MgYScNi2 (space group I-4m2)
functional: PBEsol+DMFT
largest lasting moment of a d shell in the paramagnet: 0.038 μB
largest instantaneous moment of a d shell: 0.977 μB
mass enhancement of the quasiparticles: 1.082

Bi2In2PdAg (space group F222, no. 22)
functional: PBEsol+DMFT
largest lasting moment of a d shell in the paramagnet: 0.011 μB
largest instantaneous moment of a d shell: 0.669 μB
mass enhancement of the quasiparticles: 1.004

Cr3Si (trichromium silicide) (space group Fm-3m, no. 225), uniaxial [001] strain of -1.6%
functional: PBEsol+DMFT
largest lasting moment of a d shell in the paramagnet: 0.597 μB
largest instantaneous moment of a d shell: 2.090 μB
mass enhancement of the quasiparticles: 1.599

TaRuAu (space group I4mm)
functional: PBEsol+DMFT
largest lasting moment of a d shell in the paramagnet: 0.093 μB
largest instantaneous moment of a d shell: 1.487 μB
mass enhancement of the quasiparticles: 1.142

Mo2C (dimolybdenum carbide) (space group P-31m, no. 162)
functional: PBEsol+DMFT
largest lasting moment of a d shell in the paramagnet: 0.080 μB
largest instantaneous moment of a d shell: 1.748 μB
mass enhancement of the quasiparticles: 1.107

In3Ti2Hf (space group P-3m1, no. 164)
functional: PBEsol+DMFT
largest lasting moment of a d shell in the paramagnet: 0.371 μB
largest instantaneous moment of a d shell: 1.713 μB
mass enhancement of the quasiparticles: 1.251

ZnPtRhSc (space group F-43m, no. 216)
functional: PBEsol+DMFT
largest lasting moment of a d shell in the paramagnet: 0.070 μB
largest instantaneous moment of a d shell: 1.120 μB
mass enhancement of the quasiparticles: 1.052

NiPtY (space group Imma, no. 74)
functional: PBEsol+DMFT
largest lasting moment of a d shell in the paramagnet: 0.068 μB
largest instantaneous moment of a d shell: 1.028 μB
mass enhancement of the quasiparticles: 1.220

Mn4ZnGa3Ge4 (space group Amm2)
functional: PBEsol+DMFT
remark: doubtful: the result may owe much to the strain of another method's geometry
largest lasting moment of a d shell in the paramagnet: 2.517 μB
largest instantaneous moment of a d shell: 2.963 μB

AlCuCoTi (space group Pmmm, no. 47)
functional: PBEsol+DMFT
largest lasting moment of a d shell in the paramagnet: 0.222 μB
largest instantaneous moment of a d shell: 1.636 μB
mass enhancement of the quasiparticles: 1.270

CoB (cobalt monoboride) (space group P-6m2, no. 187)
functional: PBEsol+DMFT
largest lasting moment of a d shell in the paramagnet: 0.102 μB
largest instantaneous moment of a d shell: 1.405 μB
mass enhancement of the quasiparticles: 1.286

AlRuMnW (space group F-43m, no. 216)
functional: PBEsol+DMFT
largest lasting moment of a d shell in the paramagnet: 0.142 μB
largest instantaneous moment of a d shell: 1.844 μB
mass enhancement of the quasiparticles: 1.212